Simulation summary

* HfNbTa14 in Cmmm: r2SCAN formation enthalpy 0.03 eV/atom
* C16H14Br2N2 in P21/c: r²SCAN+rVV10 formation enthalpy 0.02 eV/atom
* C10H6Br2Cl4CuN2 in C2/c: r²SCAN+rVV10 formation enthalpy -0.10 eV/atom
* AgLa3Pd in P-1: r2SCAN formation enthalpy -0.40 eV/atom
* P5Sr8Te in I-4: r²SCAN+rVV10 formation enthalpy -1.37 eV/atom
* AcO8RbTe2 in C2/m: r2SCAN formation enthalpy -1.84 eV/atom
* ordered Sr0.5Ca0.5CuO2 in I4/mmm: r2SCAN formation enthalpy -1.95 eV/atom
* AgSbOSe in P4/nmm: r2SCAN formation enthalpy -0.58 eV/atom
* Al4CaLaNi2 in Amm2: r2SCAN formation enthalpy -0.55 eV/atom
* La3Ni2PtSn3 in P-62m: r2SCAN formation enthalpy -0.78 eV/atom
* Ir2La3Zn3 in Cmcm: r2SCAN formation enthalpy -0.59 eV/atom
* LaMoO4 in I41/a: r²SCAN+U formation enthalpy -2.85 eV/atom